crystal; case; functional; remark; result
gas-phase DI channel e⁻ + TaCl₃I → 2e⁻ + TaCl₃⁺ + I; -; B2GP-PLYP-D3(BJ)//ωB97X-D3(BJ); not checked against measurements; thermodynamic threshold energy at 0 K 10.59 eV
gas-phase ligand exchange Ru(C2H5)Cp(CO)2 + Al(CH3)2Cl → RuCpCl(CO)2 + Al(C2H5)(CH3)2; -; ωB97M-V//ωB97X-D3(BJ); not checked against measurements; activation enthalpy at 298 K relative to the separated reactants on the singlet surface 107.7 kJ mol⁻¹
diamond cubic silicon; vanadium at an interstitial site, total magnetic moment 3 μB for q = +2 and 4 μB for q = +1; hybrid DFT (HSE06); this level is far from its measurements; "(+2/+1) defect level above the top of the valence band 0.43 eV; (+2/+1) defect level below the bottom of the conduction band 0.71 eV"
aqueous In-O scission with H₂O₂ as the etching species (no O-O cleavage, In(OH)F(H₂O)-OIn(OH)₂(H₂O) cluster for In₂O₃); 3 extra explicit H2O, [etchant] = 1 M, incoming ligand coordinates to the metal first; LC-ωPBE-D3(BJ)/SMD//B3LYP-D4; "this method missed its lab check; in ωB97M-V/SMD it lies below a neighboring minimum, so is no barrier from that side; includes the metal's uptake of water; the metal may hold too few waters; forms with a further bridge, which can be much lower, were left out"; TS2 free energy referenced to the free reactants (H-transfer step, T = 25 °C) -35.7 kJ mol⁻¹